Computed values

Hf2 S1 Se2 Te1 (Pm, No. 6), isolated sheet, 4-layer slab
functional: PBE+D3(BJ)
remark: doubtful
density of states within about 0.2 eV of the Fermi level: 0.102 states/eV per atom

N2 Si1 W1 (11-20) surface (P3m1, No. 156), 5.8 Å thick film
functional: GGA-PBE
density of states within about 0.2 eV of the Fermi level: 0.215 states/eV per atom

Ge1 Si1 W1 (I4mm, No. 107)
functional: GGA-PBE
density of states within about 0.2 eV of the Fermi level: 0.177 states/eV per atom
mean Fermi velocity: 4.779 10⁵ m/s
shear modulus (Hill average): 155.6 GPa
Young's modulus (Hill average): 368.9 GPa
elastic constant C11: 359.0 GPa
elastic constant C12: 125.1 GPa

L12 HfAl3 (Pm-3m), (111) surface, 16.4 Å film
functional: GGA-PBE
density of states within about 0.2 eV of the Fermi level: 0.387 states/eV per atom

Pt3 Se4 Te2 (P3m1, No. 156)
functional: PBE+D3(BJ)
density of states within about 0.2 eV of the Fermi level: 0.328 states/eV per atom

zirconium tantalum carbide (ZrTa2C3) (P-3m1, No. 164), (10-10) surface, 8.3 Å thick film
functional: GGA-PBE
density of states within about 0.2 eV of the Fermi level: 0.338 states/eV per atom

molybdenum aluminum silicide (MoAlSi) (P3_212, No. 153), (0001) surface, 11.0 Å thick film
functional: LDA
density of states within about 0.2 eV of the Fermi level: 0.656 states/eV per atom

Na-Zn compound Na2Zn (I4/mcm, No. 140), (101) surface, 11.2 Å thick film
functional: GGA-PBE
density of states within about 0.2 eV of the Fermi level: 0.490 states/eV per atom

pyrite PdSe2 (110) surface, 9.0 Å thick film
functional: GGA-PBEsol
density of states within about 0.2 eV of the Fermi level: 0.556 states/eV per atom

zinc platinum arsenide (ZnPtAs2) (R3m, No. 160), (11-20) surface, 8.2 Å thick film
functional: GGA-PBE
density of states within about 0.2 eV of the Fermi level: 0.336 states/eV per atom

tantalum tin sulfide (TaSnS4) (P2/m, No. 10), isolated sheet, 1-layer-thick film
functional: LDA
density of states within about 0.2 eV of the Fermi level: 0.426 states/eV per atom

tantalum molybdenum selenide (TaMoSe4) (C2/m, No. 12), isolated sheet, 1-layer-thick film
functional: LDA
density of states within about 0.2 eV of the Fermi level: 0.596 states/eV per atom

Ni3Si (Pm-3m), (111) surface, 4.0 Å film
functional: GGA-PBEsol
density of states within about 0.2 eV of the Fermi level: 1.171 states/eV per atom

ε-Ag3Sn (100) surface (Pmmn, No. 59), 9.5 Å thick film
functional: vdW-DF-C09
density of states within about 0.2 eV of the Fermi level: 0.266 states/eV per atom

C1 Hf1 N2 Zr2 (P-3m1, No. 164)
functional: GGA-PBEsol
density of states within about 0.2 eV of the Fermi level: 0.286 states/eV per atom
shear modulus (Hill average): 174.3 GPa
Young's modulus (Hill average): 427.1 GPa
elastic constant C11: 484.7 GPa
elastic constant C12: 136.9 GPa
elastic constant C13: 160.5 GPa

C1 N1 Nb2 (10-10) surface (R-3m, No. 166), 5.4 Å thick film
functional: GGA-PBE
density of states within about 0.2 eV of the Fermi level: 0.455 states/eV per atom

As1 Br1 Co1 Zn1 (11-20) surface (R3m, No. 160), 5.3 Å thick film
functional: LDA
density of states within about 0.2 eV of the Fermi level: 0.846 states/eV per atom

ScNbPS2 (R3m)
functional: GGA-PBE
density of states within about 0.2 eV of the Fermi level: 0.452 states/eV per atom

ThB6 (Pm-3m), (311) surface, 4.9 Å film
functional: GGA-PBEsol
density of states within about 0.2 eV of the Fermi level: 0.329 states/eV per atom

RhPd2 (P-3m1)
functional: GGA-PBEsol
density of states within about 0.2 eV of the Fermi level: 1.879 states/eV per atom
mean Fermi velocity: 3.010 10⁵ m/s

titanium iridium oxide (TiIrO4) (Cmmm, No. 65), (010) surface, 9.7 Å thick film
functional: GGA-PBE
density of states within about 0.2 eV of the Fermi level: 0.496 states/eV per atom

Al2 C1 Hf6 N1 (C2/m, No. 12)
functional: GGA-PBE
density of states within about 0.2 eV of the Fermi level: 0.503 states/eV per atom

alpha′-Ag3In (111) surface (Pm-3m, No. 221), 7.2 Å thick film
functional: GGA-PBE
density of states within about 0.2 eV of the Fermi level: 0.463 states/eV per atom

Pt-Pd compound PtPd2 (I4/mmm, No. 139), (001) surface, 11.9 Å thick film
functional: GGA-PBEsol
density of states within about 0.2 eV of the Fermi level: 2.112 states/eV per atom

Ir-Sn compound IrSn2 (Fm-3m, No. 225), (110) surface, 6.7 Å thick film
functional: GGA-PBEsol
remark: doubtful
density of states within about 0.2 eV of the Fermi level: 0.494 states/eV per atom

yttrium titanium germanide (YTiGe) (P4/nmm, No. 129), (100) surface, 6.0 Å thick film
functional: r²SCAN
density of states within about 0.2 eV of the Fermi level: 1.353 states/eV per atom

Ru-Ni-Pt-Al compound Ru3NiPt2Al6 (Cmmm, No. 65), (010) surface, 19.2 Å thick film
functional: GGA-PBEsol
remark: doubtful
density of states within about 0.2 eV of the Fermi level: 0.367 states/eV per atom

orthorhombic PtSi (Pnma)
functional: PW91
density of states within about 0.2 eV of the Fermi level: 0.224 states/eV per atom

LiNbO3-type LiOsO3 (R3c), (11-20) surface, 7.6 Å film
functional: GGA-PBEsol
density of states within about 0.2 eV of the Fermi level: 0.429 states/eV per atom

MoGeSi (I4mm), (100) surface, 6.6 Å film
functional: LDA
density of states within about 0.2 eV of the Fermi level: 0.789 states/eV per atom

lithium silver phosphide (Li2AgP) (P6_3/mmc, No. 194)
functional: LDA (VWN)
density of states within about 0.2 eV of the Fermi level: 0.073 states/eV per atom

Ge5 Pb1 Si4 (I-4m2, No. 119)
functional: GGA-PBE
remark: doubtful
density of states within about 0.2 eV of the Fermi level: 0.065 states/eV per atom